Within PBE, Li4AgInSi2 (R-3m) is found to have a density of states within about 0.2 eV of the Fermi level of 0.314 states/eV per atom.
TaCu (R3̄m, no. 166) was studied in PBE, where its density of states within about 0.2 eV of the Fermi level equals 0.776 states/eV per atom.
CoIr2RuSi4 (Pm) (at 6 GPa) was studied in PBEsol, where its density of states within about 0.2 eV of the Fermi level equals 0.282 states/eV per atom, its spin polarisation near the Fermi level equals -28.81 % and its largest spin moment on one atom equals 0.275 μB.
Zr₂VN (P6₃/mmc, no. 194) was studied in RPBE, where its density of states within about 0.2 eV of the Fermi level equals 0.898 states/eV per atom, its spin polarisation near the Fermi level equals 29.10 % and its largest spin moment on one atom equals 1.501 μB.